{"formula": "the reaction Rh(cod)Cp(g) + 23/2 O3(g) → Rh(s) + 13 CO2(g) + 17/2 H2O(g)", "case": "cod: 1,5-cyclooctadiene", "xc": "CCSD(T) with measured sublimation enthalpies", "enthalpy change of the reaction at 298 K [eV]": -94.02}
{"formula": "MgO", "case": "As dopant on a Mg site (As(Mg)), charge +3", "xc": "r2SCAN + T-matrix", "remark": "not checked against measurements; the defect's scattering is probably a little low; a charged defect's resonance can depend on the cell's size", "lowest resonant phonon-scattering frequency, sharp or broad, from the scattering phase shifts [THz]": 11}
{"formula": "Co(CO)3(NO) on Al/Co-terminated CoAl(110) with 4.4 preadsorbed H atoms/nm²", "case": "0.91 nm² cell", "xc": "rev-vdW-DF2", "remark": "this method missed its lab check on clean surfaces", "binding energy to the surface (negative if bound) [eV]": -2.83}
{"formula": "bare Mo(110) surface", "case": "band of the N-H stretch of NH bonded to two Mo and N (one mode per cell) at the reacting site after the step N2H4 → NHNH2* + H* (N2H4 dissociates at a bond to H), 1.1 nm² cell", "xc": "r2SCAN+rVV10", "remark": "not checked against measurements; the product may have lower forms", "infrared intensity per cell for polarization perpendicular to the surface [km/mol]": 2.2}
{"formula": "ZnO", "case": "Re dopant on a Zn site (Re(Zn)), net spin 2 μB at charge +3 and 3 μB at charge +2", "xc": "r²SCAN", "generalised configuration coordinate offset ΔQ between the +3 and +2 charge states [amu^½ Å]": 4.24, "maximum atomic displacement between charge states +3 and +2 [Å]": 0.23}
{"formula": "an α-In2Se3-type monolayer of In2SSe2 (S-In-Se-In-Se from the bottom)", "case": "the polar form is the one with its fourfold metal below, in a form with sixfold metals and the middle anion off-centre, on its own relaxed lattice", "xc": "r2SCAN+rVV10", "remark": "not checked against measurements", "energy relative to the polar phase [meV per 5-atom cell]": -49.18}
{"formula": "Zr in place of one Ta atom 3.3 Å below the N-terminated ε-TaN(10-11) surface", "xc": "BEEF-vdW on rescaled rev-vdW-DF2 geometries", "remark": "the same calculation in rev-vdW-DF2 missed its lab check on pure metals", "substitution energy of Zr for Ta relative to bulk Zr and bulk Ta [eV]": -0.58}
{"formula": "amorphous InGaZnO_x (In/Ga/Zn molar ratio 5/1/6)", "case": "O atom (bonded to 2 In and 1 Zn; 2.97 Å from the defect) at an O vacancy (charge +2; the missing O was bonded to 2 In and 2 Zn; nearest metals Zn at 2.1 Å, In at 2.2 Å, In at 2.3 Å, Zn at 2.4 Å and Zn at 3.2 Å)", "xc": "HSE06 on r2SCAN geometries", "remark": "such values missed their lab check; a learned potential made the glass", "¹⁷O quadrupole coupling constant (C_Q) [MHz]": 5.06}
{"formula": "hydroxylated alpha-phase Al2O3 (0001) with 15.3 × 10¹⁴ bridging OH groups per cm²", "case": "surface O atom (bonded to H and 2 Al, and to Mg of the adsorbate; 0.1 Å above the adsorbate-free surface's top heavy atom) beside the adsorbed product of the step O-H* + O-Mg(C5H5)* → (O)2Mg* + CpH (earlier: MgCp2 binds at O-H and loses Cp as CpH), coverage 0.73 per nm²", "xc": "r2SCAN+rVV10", "remark": "the product may have lower forms", "r(O-H) [Å]": 0.97, "smallest bond length d(O–Al) [Å]": 1.85, "longest O–Al bond length [Å]": 2.07, "O–Mg(ads) bond length [Å]": 1.89}
{"formula": "gaseous TiF2Cl2", "case": "name: dichlorodifluorotitanium", "xc": "binary-encounter-Bethe (BEB) theory on G0W0 levels//ωB97X-D3(BJ)", "remark": "not checked against measurements", "k_iz (Maxwellian, T_e = 2 eV) [m³/s]": 1.1e-16, "k_iz (Maxwellian, T_e = 3 eV) [m³/s]": 1.3e-15, "k_iz (Maxwellian, T_e = 5 eV) [m³/s]": 1.1e-14, "k_iz (Maxwellian, T_e = 10 eV) [m³/s]": 6.9e-14}
{"formula": "Ru adatom on pseudomorphic 2 ML Rh/Cu(111)", "xc": "GGA-PBEsol", "remark": "the same calculation in r2SCAN+rVV10 missed its lab check on metal adatoms; a lower site may have been missed; the adatom is metastable, as it's lower once it enters or rearranges the surface; the adatom is partly embedded, or the surface buckles under it; probably depends on the cell's size; functionals disagree on its spin; the added element's arrangement is assumed", "ΔE_ads from the free atom (negative = exothermic) [eV]": -6.239}
{"formula": "rupture of the Si–N linkage of Si(OH)3-NHSi(OH)3, a molecular model of silicon nitride, by F⁻ together with NH4⁺ in aqueous medium", "case": "3 further explicit waters, etchant at 1 mol/L, its parts already together, associative path", "xc": "PBE0-D3(BJ)/SMD//B3LYP-D4", "remark": "this method missed its lab check; ωB97M-V's Si-N barriers are far below those from measured etch rates", "Gibbs energy of activation at 25 °C taken as the largest increase from the reactants or any preceding minimum [kJ mol⁻¹]": 39.1, "lg(k/s⁻¹) per bond from Eyring theory at 25 °C and c(preassociated etchant) = 1 mol/L": 5.9}
{"formula": "the reaction MoF6* → MoF5* + F* on Si-terminated Mo3Si(110) precovered with 14.8 H per nm²", "case": "1.35 nm² cell", "xc": "optB88-vdW//rev-vdW-DF2", "remark": "the same calculation in rev-vdW-DF2 missed its lab check on clean surfaces' barriers; any barrier to entering the layer is left out", "transition-state energy referenced to the vapor-phase reactant [eV]": -1.72}
{"formula": "m-HfO2 in P21/c with Se replacing anions on 1.56% of anion sites", "case": "stress-free, Hf32O63Se cell", "xc": "GGA-PBEsol", "remark": "not checked against measurements", "calculated E_gap (counting any defect levels) [eV]": 2.91}
{"formula": "WSi2", "sg": "I4/mmm, #139", "case": "C(i) diffusion, at the highest saddle for diffusion in three dimensions, C next to 4 Si and 4 W", "xc": "r²SCAN", "remark": "rough, from a coarse k-mesh", "relaxation volume [Å3]": 5.8}
{"formula": "ferroelectric Pca2_1 ZrO2(001) film sandwiched between Ti-terminated TiN(111) electrodes under short-circuit conditions", "case": "8 cation planes thick, rock-salt TiN strained to fit the film, abrupt single-domain model, polarization counted from cubic fluorite, with 1/2 H added for each outermost cation at its top interface", "xc": "LDA on r2SCAN+rVV10 geometries", "remark": "not checked against measurements; a band edge is near the Fermi level in r2SCAN+rVV10, so carriers may spill into the film; electrons in the film probably pin an interface's barrier", "Φ_Bn(P↑) − Φ_Bn(P↓), averaged over both interfaces [eV]": 0.20}
{"formula": "polar o-HfO2 with 6.25% of the cations replaced by La and 1.56% of the O sites left vacant as compensation", "case": "clamped to the polar phase's (001) plane at +2% biaxial strain, in its own lowest orientation, one quasi-random Hf30La2O63 cell", "xc": "GGA-PBEsol", "remark": "not checked against measurements", "shortest pseudocubic lattice parameter [Å]": 4.989, "median of the three pseudocubic lattice parameters [Å]": 5.145, "pseudocubic long-axis length [Å]": 5.364}
{"formula": "lithium and titanium co-doped GaN, rocksalt phase, at 8.33% and 16.7% of the cation sites, respectively", "case": "stress-free, one quasi-random Ga36Ti8Li4N48 cell", "xc": "r2SCAN+rVV10", "effective CN of Ga": 5.8, "d_mean(Ga), bond length [Å]": 2.098, "effective CN of Li": 6.0, "d_mean(Li), bond length [Å]": 2.204, "effective CN of Ti": 5.5, "d_mean(Ti), bond length [Å]": 2.059}
{"formula": "pristine (-111) facet of m-ZrO2", "case": "C atom (bonded to O and Co, and to O of the surface) of intact adsorbed CoCp(CO)2, coverage 0.75 per nm²", "xc": "r2SCAN ΔSCF on r2SCAN+rVV10 geometries", "remark": "its lab check passed, but had no case like this; less sure, as electrons probably drifted into a level that the hole pulls down", "E_B(C 1s) (adsorbate-free surface E_vac = 0, calibrated to one experimental line) [eV]": 291.93}
{"formula": "RuTi", "sg": "Pm-3m, #221", "case": "vacancy-mediated migration of Y, on Ti's site, paired with a vacancy of Ti, rich limits set by the pure elements or spontaneous vacancies, ignoring other compounds", "xc": "r²SCAN", "remark": "this method missed its lab check; an upper bound; diffusion in real samples may be far faster", "Ru-rich activation energy for diffusion via equilibrium vacancies [eV]": 4.57, "Ti-rich activation energy for diffusion via equilibrium vacancies [eV]": 6.27}
{"formula": "monoclinic HfO2", "case": "complex formed by a C dopant on an O site and a Sn dopant on a Hf site (C(O)–Sn(Hf)), in its lowest form at each charge", "xc": "HSE", "remark": "not checked against measurements", "change in defect formation energy at -1.5% volumetric strain under hydrostatic deformation, charge state +2, Fermi level at the VBM [meV]": 126, "change in defect formation energy at +1.5% volumetric strain under hydrostatic deformation, charge state +2, Fermi level at the VBM [meV]": -163, "formation energy at -2% (001) biaxial strain relative to the unstrained crystal, charge state +2, Fermi level at the valence band maximum [meV]": -27, "formation energy at +2% (001) biaxial strain relative to the unstrained crystal, charge state +2, Fermi level at the valence band maximum [meV]": -254, "ΔE^f (q = +2, E_F = E_v, σ ∥ [100], ε = -1%) [meV]": -113, "ΔE^f (q = +2, E_F = E_v, σ ∥ [100], ε = +1%) [meV]": 100}
{"formula": "interstitial O in amorphous Ga-Zn oxide (Ga:Zn = 1:2)", "case": "at a site where it rests at charge 0 as a peroxide ion, with O bonded to Ga at 1.94 Å, Ga at 1.94 Å, and O bonded to Zn at 2.05 Å, Zn at 2.06 Å, Fermi level at the conduction band minimum, against ½O2", "xc": "r²SCAN", "remark": "a learned potential made the glass; not checked against measurements, and a related check on crystals missed; one site in one model; a lower form exists; includes a lasting rearrangement of the glass", "formation energy in charge state -2 [eV]": -1.79}
{"formula": "amorphous InGaZnO_x (In/Ga/Zn molar ratio 1/1/4)", "case": "Zn atom (bonded to 4 O; 3.30 Å from the defect) at an O vacancy (charge 0; the missing O was bonded to 2 Ga and 2 Zn; nearest metals Ga at 1.5 Å, Ga at 1.6 Å, Zn at 2.5 Å, Zn at 2.8 Å and Zn at 3.3 Å)", "xc": "r²SCAN", "remark": "such values missed their lab check; a learned potential made the glass; includes a lasting rearrangement of the glass", "nuclear quadrupole coupling constant C_Q of ⁶⁷Zn [MHz]": -18.9, "η_Q": 0.75}
{"formula": "Si", "case": "complex formed by an Au substitutional and a Bi substitutional (Au(Si)–Bi(Si)), net spin 3 μB at charge +1 and 2 μB at charge 0, in a metastable form at charge 0", "xc": "HISS + one-dimensional multiphonon theory with HSE06 coupling", "remark": "the spin is unsure; from an extrapolated curve; such values missed their lab check badly, and real capture can be far faster", "direct MPE hole capture cross section at room temperature (initial charge 0) [cm²]": 4.1e-17}
{"formula": "a-InGaZnO4 (cooling rate 270 K/ps)", "case": "O atom (neighbours Zn at 1.87 Å (which has 3 O), Ga at 1.94 Å (5 O), In at 2.18 Å (6 O), Ga at 2.20 Å (5 O); 2.79 Å from the defect) at an O vacancy (charge +2; the missing O was bonded to 1 Ga and 2 Zn; nearest metals Zn at 2.2 Å, Zn at 2.4 Å, Ga at 2.5 Å, Ga at 2.7 Å and Ga at 2.7 Å), 1 eV broadening, energy scale calibrated to ZnO's measured peak", "xc": "r2SCAN with a full core hole", "remark": "not checked against measurements; a learned potential made the glass; includes a lasting rearrangement of the glass", "O K-edge absorption cross section at the 1st of 2 peaks [Mb]": 1.30, "σ_peak (O K-edge, 2nd of 2 peaks) [Mb]": 0.53}
{"formula": "the gas-phase abstraction HfI4 + GeH3 → HfI3 + GeH3I", "xc": "transition-state theory with Eckart tunneling on PW6B95-D3(BJ)//ωB97X-D3(BJ)", "remark": "not checked against measurements; part of the path wasn't followed, so the barrier may be higher; strong spin-orbit coupling is left out", "log10 of the high-pressure-limit rate constant (cm³ molecule⁻¹ s⁻¹) at 100 °C": -19.3, "log10 of the high-pressure-limit rate constant (cm³ molecule⁻¹ s⁻¹) at 200 °C": -18.1, "log10 of the high-pressure-limit rate constant (cm³ molecule⁻¹ s⁻¹) at 300 °C": -17.3, "log10 of the high-pressure-limit rate constant (cm³ molecule⁻¹ s⁻¹) at 400 °C": -16.7}
{"formula": "amorphous In-Ga-O with In:Ga = 1:5", "case": "O atom (neighbours Ga at 1.84 Å (which has 4 O), Ga at 1.85 Å (4 O), In at 2.19 Å (6 O)), defect-free, quenched sample 8", "xc": "r²SCAN", "remark": "not checked against measurements; a learned potential made the glass", "O 1s binding energy shift without final-state effects, relative to the O average in the defect-free film [eV]": -0.04}
{"formula": "decomposition of adsorbed CH2CHCHCH2 to adsorbed CH2CHCHCH and adsorbed H on the silicon-terminated (10-11) face of hexagonal MoSi2", "xc": "RPBE//rev-vdW-DF2", "forward barrier E_a,fwd, referenced to the adsorbed reactant [eV]": 0.92, "transition-state energy referenced to the vapor-phase reactant [eV]": 0.33}
{"formula": "amorphous HfF4", "case": "ligand transfer F* + HBr → Br* + HF, which hands Br to a top Hf atom (originally bonded to 6 F), 1.39 nm² cell", "xc": "RPBE//r2SCAN+rVV10", "remark": "r2SCAN+rVV10 missed its lab check on barriers; one site of one small amorphous model", "activation energy from the adsorbed state [eV]": 0.53, "transition state energy with respect to the separated reactants [eV]": 0.69, "transition-state energy relative to the adsorbed products [eV]": 0.17, "overall barrier height with desorption, max(E_j − E_i) for state j after state i [eV]": 0.69}
{"formula": "hexagonal La2O3", "sg": "P-3m1", "case": "Y on La's site next to interstitial H, charge -1", "xc": "r²SCAN", "remark": "such values missed their lab check, which had only other elements", "defect-induced change in the 3d binding energy of one lanthanum atom 6.2 Å from the center of the defect (initial-state model, relative to the perfect crystal) [eV]": -0.20}
{"formula": "In2O3 in the amorphous phase", "case": "In atom (bonded to 6 O at 2.10 to 2.27 Å), defect-free, quenched sample 7", "xc": "r²SCAN", "remark": "such values missed their lab check, which had only other elements; a learned potential made the glass", "indium-115 quadrupolar coupling C_Q [MHz]": -169, "η_Q": 0.72}
{"formula": "hydroxylated α-cristobalite SiO2(101) (single silanols, 4.9 OH/nm²)", "case": "surface O atom (bonded to H and Si, and to W of the adsorbate; donating an H bond to O; 0.2 Å below the adsorbate-free surface's top heavy atom) beside intact adsorbed WO2Cl2, coverage 0.61 per nm²", "xc": "r2SCAN on r2SCAN+rVV10 geometries", "Bader atomic charge q(O) in the electronic ground state [e]": -1.50, "q_Bader(O) with the core hole (hole charge included) [e]": -0.92}